{"formula": "CF2 adsorbed on Ru(0001)", "xc": "rev-vdW-DF2", "shortest C–Ru bond length between adsorbate and surface [Å]": 2.07, "maximum F–C bond distance in the adsorbate [Å]": 1.44}
{"formula": "aniline adsorbed on bare RuAl(110)", "case": "undissociated, 1.00 molecules/nm²", "xc": "rev-vdW-DF2", "shortest bond from adsorbate C to surface Ru [Å]": 2.20}